1. tetragonal HgCdTe<sub>2</sub>(100) [zincblende (110)]/chalcopyrite AgInTe<sub>2</sub>(110), fit 2: r2SCAN+rVV10 with HSE06 band edges (remark: not checked against measurements) hole barrier from HgCdTe<sub>2</sub> into AgInTe<sub>2</sub> -0.03 eV, electron barrier from AgInTe<sub>2</sub> into HgCdTe<sub>2</sub> -0.39 eV
2. tetragonal ZnGeP<sub>2</sub>(100)/cubic AlP(100), fit 2: r2SCAN+rVV10 with HSE06 band edges (remark: not checked against measurements) hole barrier from ZnGeP<sub>2</sub> into AlP 0.74 eV, electron barrier from AlP into ZnGeP<sub>2</sub> 0.34 eV